crystal; symmetry; functional; E_form [eV/atom]
orthorhombic V2Rh5Ir; Amm2; r2SCAN; -0.45